First-principles data

Within r2SCAN with spin–orbit coupling, triclinic C7H9ClN4O4S [No. 2] is found to have a spin-orbit-induced spin splitting in the valence band of 0.00 meV, a VB spin-splitting coefficient α of 0.00 eV Å, an energy separation of the spin-split conduction bands of 0.00 meV and a coefficient α of the linear-in-k spin splitting in the conduction band of 0.00 eV Å.
Within r2SCAN meta-GGA, tetragonal Al2LiN4P [No. 121] is found to have an effective mass of electrons of 0.41 mₑ.
orthorhombic Ga5Rh2Sr [No. 71] was studied in r2SCAN meta-GGA (remark: metallic, and in good metals electrons carry most of the heat), where its ratio of bulk modulus to shear modulus equals 2.41, its longitudinal sound velocity equals 4.07 km s⁻¹, its transverse sound velocity equals 2.10 km s⁻¹, its average sound velocity equals 2.35 km s⁻¹, its θD equals 265 K and its glass limit of κ_lat equals 0.66 W/m·K.
trigonal ordered Mg0.5Cd0.5Se0.5S0.5 [No. 156] was studied in r2SCAN+rVV10, where its energy above hull (E_hull) equals 79 meV/atom, its cohesive energy per atom equals 3.37 eV atom⁻¹ and its calculated density equals 4.04 g cm⁻³.